At the HSE level, Ba3NiRu2Ir3Sb5As (P1, no. 1) shows a calculated band-gap energy of 0.00 eV. According to HSE, Ta4W3Mo4 (C2/m, no. 12) has a calculated band-gap energy of 0.00 eV. According to HSE, PdAu4In(100) surface (C2/m, no. 12) (8.7-Å-thick slab) has a calculated band-gap energy of 0.00 eV. Experiment gives bulk TiO2 (anatase, I41/amd) a band gap of 3.15 eV. According to r²SCAN, the (101) surface plane of anatase (TiO2) (10.5-Å-thick slab) has a calculated band-gap energy of 2.93 eV.